Computed values

## O vacancy near the a-HfO2/monolayer-WSe2 interface, a-HfO2 side, 4.2 Å from interface 2, site with 3 Hf nearest neighbors
HISS results
remark: one site in one model; a metastable level in HSE06; not converged with the cell's size; the same calculation in HSE06 missed its lab check
ε(+1/0) − E_VBM (monolayer WSe2): 1.47 eV

## O dangling bond backed by one Al near the amorphous Al2O3/monolayer WSe2 interface, z = 1.2 Å into amorphous Al2O3, with z = 0 at interface 2
r2SCAN+rVV10 results
remark: one site in one model; one charge is only metastable; the defect moves or rebonds away from this site; the same calculation in HSE06 missed its lab check
ε(0/-1) − E_VBM (monolayer WSe2): -1.59 eV

## Se vacancy near the interface of h-BN on monolayer WSe2, z = 1.6 Å into the ML WSe2 from interface 2, site with 3 W nearest neighbours
HISS results
remark: one site in one model; one charge is only metastable; includes a wider rearrangement of the stack; not converged with the cell's size; the same calculation in HSE06 missed its lab check
ε(-1/-2) − E_VBM (monolayer WSe2): 2.11 eV